## pair of neutral N and I atoms in vacuum, lowest electronic state found
scalar-relativistic r2SCAN results
highest occupied molecular orbital (HOMO) energy at r = 0.5 Å: -3.19 eV
highest occupied molecular orbital (HOMO) energy at r = 0.6 Å: -2.50 eV
highest occupied molecular orbital (HOMO) energy at r = 0.7 Å: -3.54 eV
highest occupied molecular orbital (HOMO) energy at r = 0.8 Å: -3.97 eV
highest occupied molecular orbital (HOMO) energy at r = 0.9 Å: -3.74 eV
highest occupied molecular orbital (HOMO) energy at r = 1 Å: -5.01 eV

## pair of neutral Na and Ta atoms in vacuum, lowest electronic state found, head-on collision, by centre-of-mass energy
scalar-relativistic r2SCAN results
remark: not checked against measurements
internuclear separation at closest approach for E = 300 eV: 0.736 angstrom
internuclear separation at closest approach for E = 1000 eV: 0.524 angstrom
internuclear separation at closest approach for E = 3000 eV: 0.3603 angstrom

## wurtzite AlN containing 50 at.% scandium relative to total cations, (0001) film at +2% biaxial strain, one quasi-random Al24Sc24N48 cell, single domain
r2SCAN+rVV10 results
remark: not checked against measurements
elastic stiffness C11: 278 GPa
elastic stiffness C12: 167 GPa
elastic stiffness C13: 140 GPa
elastic stiffness C33: 98 GPa
elastic stiffness C44: 139 GPa

## CH₃⁺ formation from an isolated C₂H₆ molecule (e⁻ + C₂H₆ → CH₃ + CH₃⁺ + 2e⁻), parent molecule: ethane
r2SCAN-D4//ωB97X-D3(BJ) results
thermochemical threshold at 0 K: 13.61 eV

## gas-phase ion-pair formation e⁻ + GeCl4(NHMe2) → GeCl4⁻ + HNMe2⁺ + e⁻
ωB97M-V//ωB97X-D3(BJ) results
remark: not checked against measurements
thermochemical threshold at 0 K: 6.60 eV

## Ru impurity at the bcc Mo Σ5 (310)[001] symmetric tilt GB, substituting for Mo, 3.19 solute atoms per nm²
PBEsol + Landauer transport results
remark: the same calculation in r2SCAN missed its lab check on pure metals' clean boundaries; may not be converged
ΔγGB (specific resistance change from the clean GB): 0.092 fΩ m²
area-normalized resistance: 0.730 fΩ m²
average reflection probability R: 48.0 %
Landauer G/A: 0.6580 ×10¹⁵ S/m²

## crystalline InGaZnO₄ (R3m) at a substitutional Sn doping level of 3.1×10²¹/cm³ (Ga-site fraction 25%), crystal with Ga and Zn in separate layers, periodic array of neutral dopants, at the undoped r2SCAN lattice, no spin-orbit coupling
LAK on r2SCAN geometries results
remark: the same calculation in HSE06 missed its lab check
calculated Eg(doped) − Eg(undoped), taken between host-like band edges: -0.266 eV

## V_O near the Al₂O₃/4H-SiC(0001) interface, 5.4 Å into the amorphous Al2O3 from interface 1, the Si face, (0001), of 4H-SiC against Al2O3, at a site bonded to 3 Al
HSE06 hybrid DFT results
remark: one site in one model; includes a wider rearrangement of the stack; a lower structure may be missing; this method missed its lab check
effective correlation energy U (negative for negative-U behavior), charge state +1: -1.14 eV

## polar orthorhombic (Pca21) HfO2 with Ca on 6.25% of the cation sites and Mo on 6.25% of the cation sites, stress-free, one quasi-random Hf28Ca2Mo2O64 cell
DFT (PBEsol) results
remark: not checked against measurements
mean high-frequency relative permittivity: 5.39

## gaseous InMe(dmae), name: (2-dimethylaminoethoxo)(methyl)indium
B2GP-PLYP-D3(BJ)//ωB97X-D3(BJ) results
remark: not checked against measurements
vertical ionisation energy (VIE): 6.47 eV
adiabatic IE: 5.41 eV
EA_vert: 0.72 eV
EA_ad: 1.29 eV
vertical electron detachment energy of the anion: 1.73 eV

## α-quartz SiO2 (P3221), C on O's site next to Mg on Si's site, charge -1, spin 1/2, about C1 symmetry, nucleus: O with 2 Si at 1.61 to 1.63 Å, 2.88 Å from the atom with the most spin
HSE06 hybrid DFT results
principal component of A(¹⁷O) with the smallest absolute value: -1.93 MHz
principal component of A(¹⁷O) with the second-largest magnitude: -2.16 MHz
¹⁷O HFC principal value Aii (greatest in magnitude): -7.99 MHz
core spin-polarisation contribution to A_iso(¹⁷O): 1.23 MHz

## AlH₃F adsorbed on the Ir(111) surface
optB88-vdW//rev-vdW-DF2 results
remark: the same calculation in rev-vdW-DF2 missed its lab check; a bond is so stretched that an adsorbate may be little more than its pieces
energy of formation from Al(s), HF(g) and H₂(g): -5.04 eV